r2SCAN run on MgTa2S4 in Imm2, P-for-S substitution (4-fold site), 1 of 20 replaced finished: substitutional energy = 1.59 eV